Simulation summary

| Formula | Case | Theory | Remark | Largest displacement of W from its ideal site [Å] |
|---|---|---|---|---|
| anatase TiO₂ co-doped with 2 La and 1 W on Ti sites per 8 formula units | most stable configuration found, fully relaxed cell, P1 symmetry | r2SCAN+rVV10 | not checked against measurements; the anatase cell is probably only metastable; the anatase cell is partly reconstructed; another form of the cell is lower in this method | 0.15 |